formula; space group; theory; remark; formation energy [eV/atom]
Hg3Zn2SeTe4; Imm2; DFT-HSE06; -; -0.42
intermetallic SrScHfPt2; I-4m2, No. 119; r²SCAN+SOC; -; -0.98
intermetallic Zr5TaRu8Al2; P2/m, No. 10; DFT-r2SCAN; -; -0.76
zinc hafnium oxide ZnHfO3; Pnma, No. 62; LAK; doubtful: it includes the strain energy of another functional's geometry; -2.98
Sc6RuTeSe; P-6; WC; doubtful: it includes the strain energy of another functional's geometry; -0.84
intermetallic LaPd3In2; P6_3/mmc, No. 194; DFT-HSE06; -; -0.88
intermetallic La2Ni2Au; Cmmm, No. 65; WC; doubtful: it includes the strain energy of another functional's geometry; -0.48
intermetallic V4CoRu3; Im-3m, No. 229; DFT-r2SCAN; -; -0.28
ZrMo2N3; P63/mcm; DFT-PBEsol; -; -0.89
PdNi4; I4/mmm; PET-OMat-S (machine-learned potential); -; 0.03
Y2PdGa; P4/mmm; DFT-HSE06; doubtful: it includes the strain energy of another functional's geometry; -0.85
cadmium mercury zinc sulfide Cd2HgZn5S8; Cm, No. 8; DFT-PBEsol; -; -0.68
intermetallic Co5Pd4Ni; P3m1, No. 156; DFT-PBEsol; -; 0.09
intermetallic RuIr2Co; I-4m2, No. 119; OFR2; doubtful: it includes the strain energy of another functional's geometry; 0.04
In2Al; Fddd; N12; doubtful: it includes the strain energy of another functional's geometry; 0.08
KMgCuSe2; P2/c; PET-OMat-S (machine-learned potential); -; -0.92
Fe13Si2; C2/m; DFT-PBEsol; -; -0.20
manganese hexafluorotitanate (MnTiF6); Fm-3m, No. 225; DFT-HSE06; -; -3.39
strontium palladium fluoride SrPdF6; R-3m, No. 166; DFT-PBEsol; -; -2.34
intermetallic V2MoAu; P4/nmm, No. 129; BEEF-vdW; doubtful: it includes the strain energy of another functional's geometry; -0.04
barium strontium calcium telluride Ba2SrCaTe4; P2/m, No. 10; DFT-PBEsol; -; -1.71
KTlS; P21/m; r²SCAN+SOC; -; -0.87
LaRuSbO6; P312, No. 149; DFT-PBEsol; -; -1.92
thallium cadmium mercury selenide Tl4CdHgSe4; P2/m, No. 10; DFT (LDA); -; -0.26